Calculations on Ge2HfO8Zr [I-4, no. 82] with r2SCAN meta-GGA yield an electron band mass of 1.05 m₀.